Calculated properties

* rhombohedral Bi2TeI (space group No. 166): r2SCAN+SOC (remark: The undoped crystal's own electrons and holes change the coefficient by 10 μV/K or more up to 10²⁰ per cm³ at 300 K, up to 10²⁰ at 600 K and up to 10²¹ at 900 K, and the second set's often at heavier doping and lower temperature too. Those values, of which some even have their sign reversed, hang on the overlap, and on giving electrons and holes the same relaxation time. r2SCAN can close a real gap. HSE06 gives these bands no gap) ni(300 K) 5.4e+19 cm^-3, ni(600 K) 1.2e+20 cm^-3, ni(900 K) 2e+20 cm^-3
* orthorhombic CoTiP (space group No. 62): r2SCAN+SOC (remark: The undoped crystal's own electrons and holes change the coefficient by 10 μV/K or more up to 10²¹ per cm³ at 300 K, up to 10²¹ at 600 K and up to 10²¹ at 900 K, and the second set's often at heavier doping and lower temperature too. Those values, of which some even have their sign reversed, hang on the overlap, and on giving electrons and holes the same relaxation time. r2SCAN can close a real gap. HSE06 gives these bands no gap) ni(300 K) 2.8e+20 cm^-3, ni(600 K) 5.6e+20 cm^-3, ni(900 K) 9.9e+20 cm^-3